compound  symmetry  system  method  remark  result
PtPbBi₆I₁₂  R3̄  selenium-on-iodine substitution (2-fold site), site fraction 1/24  r2SCAN+D3(BJ)  -  a 15.91 Å; unit cell dimension c 11.03 Å; average distance from the dopant site to its 2 nearest neighbors 2.689 Å; per-atom volume change ΔV/V_0 -1.516 %
Rb2SrSnTe4  I-42m  (100) surface, 13.0 Å film  TPSS  doubtful: it includes the strain energy of another functional's geometry  surface energy per unit area 0.1 J/m^2